Simulation summary

SrLaCoO4 in C2/m, #12 by r2SCAN+U -> formation enthalpy -2.72 eV per atom
Ba2MgPoO6 in Fm-3m, #225 by r2SCAN -> ion-clamped dielectric constant (r²SCAN) 4.30